DFT results

We ran PBE+D3(BJ) on 2H-WSe2 (+3% uniaxial deformation along [11-20], cell otherwise fixed) and found that its mean distance to the nearest neighbour is 2.533 Å, its shortest distance from Se to its first shell of neighbours is 2.533 Å and its longest distance from Se to its first shell of neighbours is 2.552 Å.
As measured, Sn3N4 (γ, spinel, Fd-3m) has a band gap of 1.6 eV (direct, approximate). We ran DFT-PBEsol on Sn3N4 [No. 159] and found that its theoretical smallest direct gap is 0.316 eV.
We ran DFT-PBE on E-phase TiNiSi (ε_biax = +3% in the (100) plane, all other strains zero) and found that its density of states within about 0.4 eV of the Fermi level is 0.636 states/eV per atom, its energy relative to the unstrained cell is 27.77 meV/atom and its mean in-plane stress, positive in tension is 10.75 GPa.
When La2SnN2S2 [P-6m2] (at 2 GPa) is calculated with DFT-r2SCAN, the volume is 20 Å³/atom.
We ran DFT-PBEsol on GeZrSi2O8 [No. 119] (remark: without LO-TO splitting) and found that its highest zone-center phonon is 1056 cm-1.
When TiWN2 [No. 156] is calculated with MS2, the density of states within about 0.4 eV of the Fermi level is 0.336 states/eV per atom.
When MgCd2ZnTe4 [I-4] is calculated with PET-OMAD-S+D3(BJ) (machine-learned potential), the volume is 31 Å³/atom.
We ran MACE-MPA-0+D3(BJ) (machine-learned potential) on CsRbPt3S4 [No. 65] and found that its volume is 24 Å³/atom.
When ordered Ga0.5Al0.5As0.25Sb0.75 [No. 115] is calculated with DFT-PBE, the volume is 29 Å³/atom.
When Ba2AlTaO6 [No. 225] is calculated with DFT-PBEsol, the bulk modulus is 176 GPa.
When ZrMoN2 [No. 123] is calculated with PET-OMAD-S (machine-learned potential) (remark: without LO-TO splitting), the highest zone-center phonon is 521 cm-1.
We ran DFT-PBEsol on ordered Hf0.25Ti0.75O2 [No. 115] (remark: doubtful: it includes the strain energy of another functional's geometry) and found that its formation energy is -3.2 eV/atom.